First-principles data

Within hybrid DFT (HSE06), NaGaO2 in R-3m (on the lattice of AgGaO2) is found to have a mean distance to the nearest neighbour of 2.027 Å and a mean distance from the Na site to its 2 nearest neighbours of 2.077 Å.
Within DFT (r2SCAN), Nb5MoSn2 in P-4m2 (-3% biaxial strain in the (001) plane, other dimensions held) is found to have a mean distance to the nearest neighbour of 2.623 Å, a shortest distance from Nb to its first shell of neighbours of 2.496 Å and a longest distance from Nb to its first shell of neighbours of 3.231 Å.